Computed values

* Si₃Ge in the P-4m2 structure with 0.521% substitution of Si by Sn (1.9×10²⁰ cm⁻³), ordered alloy, periodic array of neutral dopants, site beside 2 Si and 2 Ge, at the undoped r2SCAN lattice, site symmetry mm2, no spin-orbit coupling: LAK on r²SCAN geometries (remark: not checked against measurements; another form is close in energy, and other methods may prefer it) E_c(0.33 of Γ→Z) − E_CBM in the undoped host 0.156 eV, doping-induced change in the energy of the electron valley at 0.33 along the Γ→Z line above the conduction band edge 0.001 eV